H interstitial close to the Si(110)/SiO2 interface, 0.0 Å into the Si from interface 2, bonded to 1 O at charge +1, bonded to 1 Si at charge -1 | DFT-HSE06 (remark: one site in one model; its depth differs with its charge) | net spin moment (charge state +1) 0.00 μB | length of the H atom's shortest bond, to O (charge state +1) 0.973 Å | intrinsic atomic orbital (IAO) charge of the H atom (charge state +1) 0.44 e
clean Si(001)-(2×1) with a single substitutional P in the top layer, at the nearest equivalent site not directly bonded to the reaction site, reaction SiH4(g) → SiH3* + H* (dissociative adsorption) at the two atoms of one dimer (bare Si and bare Si), 2.36 nm² cell | transition-state theory on rev-vdW-DF2//r2SCAN+rVV10 (remark: r2SCAN+rVV10 missed its lab check on barriers) | log10 of the rate of crossing the barrier in s⁻¹ (from the gas at 1 Torr, per free site, 400 °C) 2.5 | log10 of the rate of crossing the barrier in s⁻¹ (from the gas at 1 Torr, per free site, 600 °C) 2.6 | log10 of the rate of crossing the barrier in s⁻¹ (from the gas at 1 Torr, per free site, 800 °C) 2.7 | log10 of the rate of crossing the barrier in s⁻¹ (from the gas at 1 Torr, per free site, 1000 °C) 2.9 | log10 of the rate constant of crossing the barrier in s⁻¹ (from the adsorbed state, 400 °C) 9.9 | log10 of the rate constant of crossing the barrier in s⁻¹ (from the adsorbed state, 600 °C) 10.3
splitting of surface-bound Si2H6 into 2 surface-bound SiH3 fragments on molybdenum(110) with a pre-existing chlorine coverage of 5.3 atoms per nm², 1.12 nm² cell | rev-vdW-DF2 (remark: not checked against measurements; an adsorbate has partly split; it may split as it lands; the layer rearranges into a higher form than its reference, and a lower one may exist) | reaction energy (each species adsorbed separately) -0.62 eV
I in place of one Ti atom in the top plane of the Si/Ti-terminated C54-TiSi2(131) surface, axes a < b < c, I relaxes off the site | RPBE on rescaled rev-vdW-DF2 geometries (remark: the same calculation in rev-vdW-DF2 missed its lab check on pure metals; metastable, as the impurity lies lower away from the site; reference state: metastable, as a structure with a displaced host atom lies lower) | segregation energy (from the like site 4.6 Å deep, negative if this site is favored) -6.05 eV
gas-phase dissociative electron attachment e⁻ + ZrCpH → ZrH⁻ + Cp | r2SCAN-D4//ωB97X-D3(BJ) (remark: not checked against measurements) | thermochemical threshold energy at 0 K 3.85 eV
cubic trinickel aluminide (#221), bound C–vacancy pair, with the vacancy on the Al site,, C next to 6 Ni | DFT-r2SCAN (remark: run without spin, though r2SCAN would give the crystal moments) | shortest C-Ni distance 1.82 Å | distance of C from the nearest ideal Ni site (an occupied one) 1.71 Å | distance of C from the nearest vacated Al site 3.0 Å
amorphous In-Ga oxide (In:Ga = 1:5), O atom (bonded to 1 In and 2 Ga; 2.54 Å from the defect) at an O vacancy holding one H (charge +1; as H on metal; the missing O was bonded to 1 In and 3 Ga; nearest metals Ga at 2.0 Å, In at 2.3 Å, Ga at 2.4 Å, Ga at 2.9 Å and In at 3.6 Å) | DFT-r2SCAN (remark: not checked against measurements; a learned potential made the glass; without the cell's charged background, about 0.2 eV higher per unit of positive charge; with the core hole its sign may differ) | initial-state O 1s binding-energy shift (relative to its element's mean in the defect-free film) 0.40 eV | initial-state O 1s binding-energy shift (relative to the same atom without the defect) 0.17 eV
gas-phase protolysis NiCp2 + HCl → NiCpCl + CpH | ωB97X-D3(BJ) | reaction entropy at 298 K and 1 bar 39.6 J/(mol K) | zero-point contribution to the reaction enthalpy 10.0 kJ/mol
a parallel bilayer of InSe in AbbA BccB stacking, under a vertical pressure of 8 GPa, sites lettered from the bottom, anions in capitals | r2SCAN+rVV10 (remark: not checked against measurements) | valence band maximum relative to the vacuum above (at 0.19 of the way from Γ to K) -5.574 eV | share of the valence band maximum on layer 1 from the bottom 52 % | share of the valence band maximum on layer 2 from the bottom 48 % | conduction band minimum relative to the vacuum above (at Γ) -4.365 eV | share of the conduction band minimum on layer 1 from the bottom 43 % | share of the conduction band minimum on layer 2 from the bottom 57 %
the aqueous conversion of [Cd(NH2OH)2(H2O)5]²⁺ (distorted pentagonal bipyramidal, singlet, ligand bound by 1 O on N and 1 amine N, protonated at O on N and amine N) to [Cd(NH2OH)2(H2O)4]²⁺ (octahedral, singlet, ligand bound by 2 amine N, protonated at O on N ×2), balanced by liquid water; ligand, in any protonation state: hydroxylamine | LC-ωPBE-D3(BJ)/SMD//B3LYP-D4 with no outer waters (remark: not checked against measurements) | standard Gibbs energy change at 25 °C -10.0 kJ/mol
one H2O molecule on suspended single-layer h-BN with a tetravacancy (one N plus its three neighbors) whose 6 edge atoms are substituted with O | transition-state theory on RPBE-D3(0) on r2SCAN+rVV10 geometries (remark: not checked against measurements; rough, by a factor of ten or more; no tunnelling) | log10 of the rate of crossing the barrier through the sheet in s⁻¹ (per opening, from the gas at 1 bar, 25 °C) -9.4 | log10 of the rate of crossing the barrier through the sheet in s⁻¹ (per opening, from the gas at 1 bar, 400 °C) -1.6
elementary step SiFI2* → SiI2* + F* at the Ni/Si-terminated (111) surface of NiSi | harmonic transition-state theory on optB88-vdW//rev-vdW-DF2 (remark: the same calculation in rev-vdW-DF2 missed its lab check on barriers; no saddle was found on the path) | log10 of the forward rate constant in s⁻¹ (200 °C) 7.8 | log10 of the forward rate constant in s⁻¹ (300 °C) 8.8 | log10 of the forward rate constant in s⁻¹ (400 °C) 9.5